Simulation summary

[r2SCAN with HSE06 band edges] Cd2SnGeP4 in No. 82, point defect Li_Cd, site 2c at 0 0.5 0.25, in the growth that favours it most: E_f(q = 0, E_F = E_VBM) = 1.10 eV, E_f(q = -1, E_F = E_VBM) = 1.13 eV
[r2SCAN with HSE06 band edges] Cu2CdSiTeSe3 in No. 8, point defect V_Te, in the growth that favours it most: E_f(q = +2, E_F = E_VBM) = 1.63 eV, E_f(q = +1, E_F = E_VBM) = 2.15 eV, E_f(q = 0, E_F = E_VBM) = 1.87 eV, E_f(q = -1, E_F = E_VBM) = 3.13 eV, E_f(q = -2, E_F = E_VBM) = 4.64 eV